Computed values

O-substituted GaN (P63mc, N-site dopant fraction 2.08%, dopant density 9.2×10²⁰ cm⁻³) (periodic array of neutral dopants, at the undoped r2SCAN lattice, site symmetry 3m) was studied in DFT-r2SCAN (remark: not checked against measurements), where its mean nearest-neighbor distance of O equals 2.023 Å, its shortest nearest-neighbor distance of O equals 2.021 Å, its longest nearest-neighbor distance of O equals 2.030 Å, its displacement of O from the lattice site equals 0.00 Å and its mean nearest-neighbor distance of the replaced atom in the undoped host equals 1.948 Å.
A surface Zr atom (bonded to 6 O, and to N of the adsorbate; 1.0 Å below the adsorbate-free surface's top heavy atom) beside intact adsorbed SiMe2(NMe2)2 on bare monoclinic ZrO2(-111) (coverage 0.75 per nm²) was studied in r²SCAN on r²SCAN+rVV10 geometries, where its Bader charge of Zr (ground state) equals 2.65 e and its Bader charge of Zr (with the core hole, counting its charge) equals 2.67 e.
Within rev-vdW-DF2, the reaction Al(N(CH3)3)* → Al* + N(CH3)3* on Ni(111) is found to have a Al-N distance in the transition state (breaking bond) of 3.50 Å, a magnitude of the transition state's imaginary frequency (rigid slab) of 41 cm-1, a net Bader charge on the adsorbate in the transition state of 1.01 e and a zero-point correction to the forward barrier of -0.08 eV.
the rupture of the Si–N linkage of Si(OH)$_3$–NHSiH$_3$ (a molecular model of silicon nitride) on reaction with the F⁻ ion in water (3 further explicit waters, etchant at 1 mol/L, associative path) was studied in r²SCAN-D4/SMD//B3LYP-D4 (remark: this method missed its lab check), where its Gibbs energy of the fourth transition state relative to the separated reactants (Si-N breaks, 25 °C) equals 40.3 kJ/mol and its Gibbs energy of the product complex relative to the separated reactants (25 °C) equals -15.4 kJ/mol.